{"compound": "IrBi2", "space_group": "Pnnm", "method": "r²SCAN+rVV10", "ħω_p,a [eV]": 4.02, "plasma frequency along the b axis [eV]": 3.39, "c-axis plasma energy ħω_p [eV]": 4.46, "highest Drude plasma frequency along any direction [eV]": 4.46}
{"compound": "Ca3S4Zn", "space_group": "P-43m", "method": "r2SCAN", "G-modulus [GPa]": 9, "Young's modulus [GPa]": 26}